DFT results

crystal  space group  system  theory  remark  result  measured
Ga2Al5P4As3  R3m  Se substituting for P (site 3 of 4), 1 in 16  r2SCAN meta-GGA  doubtful: the k-mesh, or the interpolation on it, may be too coarse  mean distance from the doped site to its 4 nearest neighbours 2.536 Å  -
monoclinic PdAuAg₄ intermetallic  C2/m  neutral Au-on-Pd antisite defect (Au_{Pd}), supercell size: 36 atoms  HSE06 hybrid DFT  -  density of states within about 0.4 eV of the Fermi level 0.242 states/eV per atom  -
hexagonal nickel nitride  -  substitutional S on the N site (S_{N}), dopant: S, 25%  r2SCAN meta-GGA  -  density of states within about 0.4 eV of the Fermi level 0.583 states/eV per atom  -
monoclinic Ge₃Se₄(010)  C2/m  thickness t = 5.6 Å  r2SCAN+SOC  -  theoretical smallest direct gap 0.317 eV  -
cubic neptunium monosulfide (NpS)  Fm3̄m  -  r2SCAN meta-GGA  -  volume 22 Å³/atom  -
tetragonal scandium zirconium indium nitride ScZr₂InN  P4/mmm  neutral O interstitial (Oᵢ), 30 atoms per supercell, pure elements as reference  vdW-DF-cx  doubtful: it includes the strain energy of another functional's geometry  defect formation energy -4.4 eV  -
orthorhombic cesium magnesium zinc arsenide CsMg₂Zn₂As₃  Pmmm  neutral Mg-site vacancy (V_{Mg}), 32 atoms per supercell, pure elements as reference  r2SCAN meta-GGA  -  defect formation energy 3.0 eV  -
ST12 germanium  -  Mn on a lattice site (Mn_{Ge}) (site 1 of 2), 1 of 48 replaced  HSE06 hybrid DFT  doubtful: it includes the strain energy of another functional's geometry  substitution energy 1.5 eV  -
trigonal HgCdSSe(112̄0)  P3m1  thickness t = 6.4 Å  r2SCAN meta-GGA  -  ionization energy 6.0 eV  -
monoclinic magnesium mercury telluride MgHg₆Te₇  Cm  substitutional Se on the Te site (Se_{Te}) (site 7 of 7), 1 of 21 replaced  HSE06 hybrid DFT  -  substitution energy 0.0 eV  -
tetragonal TiCuAl₄ intermetallic  I4/mmm  substitutional Fe on the Cu site (Fe_{Cu}), 1 of 4 replaced  PET-OMat-S (machine-learned potential)  -  substitution energy 0.0 eV  -
cubic copper(I) tetracyanoborate (CuBC₄N₄)  P4̄3m  substitutional Ta on the Cu site (Ta_{Cu}), 1 of 4 replaced  r2SCAN meta-GGA  -  lattice constant a 5.412 Å; mean distance from the doped site to its 4 nearest neighbours 1.990 Å; change in volume per atom 1.519 %  -
monoclinic calcium tungstate (CaWO₄)  C2/c  substitutional Ti on the W site (Ti_{W}), 1 of 4 replaced  DFT (PBEsol)  -  net spin moment of the cell 2 μB; largest spin moment on one atom 0.382 μB  -
Mg2CdSe3  Cc  (010) surface, 19.0 Å film  TASK  -  ionization energy 6.5 eV  -
orthorhombic CoGeTe  Pbca  neutral Co-site vacancy (V_{Co}), 24 atoms per supercell, pure elements as reference  DFT (PBEsol)  -  defect formation energy 2.0 eV  -
tetragonal lanthanum platinum germanide LaPtGe₃  I4mm  -  TM  -  density of states within about 0.2 eV of the Fermi level 0.263 states/eV per atom  -
BaSrIn4O8  Pm  -  evGW0@PBEsol  -  onset of strong absorption (10 per μm) 4.545 eV; reflectance at 589 nm 10.00 %; refractive index at 589 nm 1.925; extinction coefficient at 589 nm 0.000; refractive index at 193 nm 2.251; extinction coefficient at 193 nm 0.511  -
orthorhombic RhPd₅ intermetallic  Cmmm  (010) surface, thickness t = 17.4 Å  vdW-DF-cx  -  work function 5.2 eV  -
monoclinic Ga₄In₄SeSTe₆  Pm  -  PET-MAD-S 1.6 (machine-learned potential)  -  shear modulus (Hill average) 17.83 GPa; Young's modulus (Hill average) 46.28 GPa; highest zone-centre vibration of the computed cell 164.1 cm⁻¹; energy of mixing from In2Ga2SeTe3 and In2Ga2STe3 in the R3m structure -0.034 meV/atom; Poisson's ratio (Hill average) 0.298; longitudinal speed of sound in a polycrystal 3.119 km/s  -
Cu3Au-type Ir₃Ta  -  substitutional Mn on the Ta site (Mn_{Ta}), 1 of 8 replaced  r2SCAN meta-GGA  -  lattice constant a 3.892 Å; mean distance from the doped site to its 12 nearest neighbours 2.756 Å; change in volume per atom -0.500 %  -
MgPd4Sb  C2/m  -  DFT (PBEsol)  -  lattice constant a 4.591 Å; lattice constant b 9.048 Å; lattice constant c 4.620 Å  -
orthorhombic yttrium tungsten carbide YWC₂  Pnma  -  HSE12s+SOC  -  theoretical band gap 0.0 eV  -
tetragonal calcium gold gallium germanide CaAu₂GaGe  P4/nmm  neutral Au-on-Ge antisite defect (Au_{Ge}), supercell size: 30 atoms  DFT-LDA  -  density of states within about 0.4 eV of the Fermi level 0.413 states/eV per atom  -
trigonal Sr₃SeTe₂  P3̄m1  neutral Se-site vacancy (V_{Se}), 24 atoms per supercell, pure elements as reference  HSE06 hybrid DFT  doubtful: it includes the strain energy of another functional's geometry  defect formation energy 4.9 eV  -
tetragonal uranium iridium silicide UIrSi₃(100)  I4mm  thickness t = 8.2 Å  r2SCAN meta-GGA  doubtful: the cell isn't fully relaxed  density of states within about 0.2 eV of the Fermi level 0.558 states/eV per atom; spin polarisation near the Fermi level 42.44 %; largest spin moment on one atom 2.454 μB  -
rhombohedral Ca₃MgPd₈ intermetallic  R3m  substitutional Ti on the Ca site (Ti_{Ca}) (next to 3 Ca, 1 Mg and 12 Pd), 1 of 12 replaced  DFT (PBEsol)  -  substitution energy 1.6 eV  -
magnesium cadmium zinc telluride MgCdZn₃Te₅  -  (010)-oriented film, ~9 Å thick, indexed on the ordered crystal's axes  DFT (PBEsol)  -  ionization energy 5.3 eV  -
RhNi4CuAl6  Amm2  neutral H interstitial, 24-atom cell, from the pure elements  HSE06 hybrid DFT  doubtful: it includes the strain energy of another functional's geometry  defect formation energy 0.8 eV  -
Sc6S2Se  C2/m  -  r2SCAN meta-GGA  -  mean distance from S to its 9 nearest neighbours 2.843 Å  -
tetragonal Y₃PSb₂(100)  I4/mmm  thickness t = 4.2 Å  DFT-LDA  doubtful: it includes the strain energy of another functional's geometry  surface energy 1.1 J/m2  -
chalcopyrite zinc tin phosphide  I4̄2d  substitutional Te on the Zn site (Te_{Zn}), dopant: Te, 10%  DD-r2SCANH  -  theoretical widest gap near the Fermi level 1.277 eV; theoretical gap between filled and empty levels 1.277 eV  undoped ZnSnP2 (I-42d): band gap = 1.66 eV (298 K, direct)
orthorhombic InSb₃S₆  Cmc2₁  2D sheet, layer number N = 1  r2SCAN meta-GGA  -  electron affinity 4.3 eV  -